{"formula": "PtHfSi", "sg": "P63mc", "xc": "optB88-vdW", "density of states within about 0.2 eV of the Fermi level [states/eV per atom]": 0.224}
{"formula": "RhCu2Zn4", "sg": "I4/mmm", "xc": "HSE06", "density of states within about 0.2 eV of the Fermi level [states/eV per atom]": 0.253}
{"formula": "NiCo2Ru2", "sg": "P2/m", "case": "under biaxial strain of -3% in the (001) plane", "xc": "PBEsol+SOC", "density of states within about 0.2 eV of the Fermi level [states/eV per atom]": 1.257, "largest spin moment on one atom [μB]": 1.712, "largest orbital moment on one atom, in size [μB]": 0.077}
{"formula": "CdSe", "sg": "Fm-3m", "case": "+2% biaxial strain in the (001) plane, other dimensions held", "xc": "r2SCAN+D3(BJ)", "density of states within about 0.2 eV of the Fermi level [states/eV per atom]": 0.175, "mean Fermi velocity [10⁵ m/s]": 3.064, "energy relative to the unstrained cell [meV/atom]": 8.159, "mean in-plane stress, positive in tension [GPa]": 3.057}
{"formula": "RuCoNiAl3", "sg": "P4mm", "case": "-1% biaxial strain in the (001) plane", "xc": "r2SCAN", "density of states within about 0.2 eV of the Fermi level [states/eV per atom]": 0.342, "Drude plasma energy (mean over directions) [eV]": 4.135, "Drude plasma energy (in the basal plane) [eV]": 4.439, "resistivity times mean free path, ρλ (mean over directions) [10⁻¹⁶ Ω m²]": 15.85, "resistivity times mean free path, ρλ (in the basal plane) [10⁻¹⁶ Ω m²]": 13.05, "resistivity times mean free path, ρλ (along c) [10⁻¹⁶ Ω m²]": 27.72}
{"formula": "Sc2HfSe4", "sg": "Cmmm", "xc": "MS1", "density of states within about 0.2 eV of the Fermi level [states/eV per atom]": 0.468}
{"formula": "Ga2Ir2La", "sg": "I4/mmm", "xc": "LDA", "density of states within about 0.2 eV of the Fermi level [states/eV per atom]": 0.453}
{"formula": "VTa2Si2Ge", "sg": "Cmmm", "xc": "SG4", "density of states within about 0.2 eV of the Fermi level [states/eV per atom]": 0.538}
{"formula": "Zn2IrAg", "sg": "I-4m2", "xc": "WC", "density of states within about 0.2 eV of the Fermi level [states/eV per atom]": 0.452, "mean Fermi velocity [10⁵ m/s]": 5.823}
{"formula": "PbZnAs2", "sg": "R3m", "case": "with the lattice vectors of ZnSnAs2", "xc": "PBEsol", "density of states within about 0.2 eV of the Fermi level [states/eV per atom]": 0.125}
{"formula": "Ni2In", "sg": "Fd-3m", "xc": "N12-SX", "density of states within about 0.2 eV of the Fermi level [states/eV per atom]": 0.675}
{"formula": "ZnAg3", "sg": "Pmmm", "case": "on the lattice of MgAg3", "xc": "r2SCAN", "density of states within about 0.2 eV of the Fermi level [states/eV per atom]": 0.285, "mean Fermi velocity [10⁵ m/s]": 11.72, "Drude plasma energy (mean over directions) [eV]": 8.799, "resistivity times mean free path, ρλ (mean over directions) [10⁻¹⁶ Ω m²]": 8.899}
{"formula": "Y2C electride", "sg": "R-3m", "xc": "mBEEF", "density of states within about 0.2 eV of the Fermi level [states/eV per atom]": 0.712, "mean Fermi velocity [10⁵ m/s]": 2.092}
{"formula": "CuMoBa2N", "sg": "P4/mmm", "xc": "r2SCAN", "density of states within about 0.2 eV of the Fermi level [states/eV per atom]": 0.370, "spin polarisation near the Fermi level [%]": 9.31}
{"formula": "Ti2Sn", "sg": "P63/mmc", "case": "at 8 GPa", "xc": "LDA", "remark": "doubtful: the average over energy may be far from the value at the Fermi level itself, and can even change the other way", "density of states within about 0.2 eV of the Fermi level [states/eV per atom]": 0.592}
{"formula": "Co2MnIn", "sg": "Fm-3m", "xc": "WC", "density of states within about 0.2 eV of the Fermi level [states/eV per atom]": 0.993, "mean Fermi velocity [10⁵ m/s]": 1.904, "spin polarisation near the Fermi level [%]": 12.49, "largest spin moment on one atom [μB]": 2.950}